Formula	Symmetry	Method	Result
orthorhombic HfTiN	Pmn2₁, No. 31	r2SCAN	bulk modulus 202 GPa
monoclinic Ba₃CuGa₂	C2/c, No. 15	r2SCAN	dNN(Cu–Ga) 2.41 Å; dNN(Ba–Cu) 3.27 Å